{"compound": "Al5InSe4S2", "system": "sheet", "method": "GGA-PBE", "enthalpy of mixing from the two-dimensional end members In3Se2S and Al3Se2S of the same structure type [meV per atom]": 10.22}